{"compound": "near-interface oxygen vacancy in the a-Al2O3/SnO(001) stack", "system": "0.8 Å from interface 2 in a-Al2O3, coordinated by 2 Al", "method": "HSE06+D3(BJ)", "remark": "one site in one model; one charge is only metastable; this method missed its lab check", "vertical transition level relative to the valence band maximum of SnO, q = +1 → 0 [eV]": 0.65, "Franck-Condon relaxation energy in charge state 0 after the vertical transition from +1 [eV]": 1.03, "mass-weighted atomic displacement on charge capture or emission, ΔQ (+1/0) [amu^½ Å]": 7.3}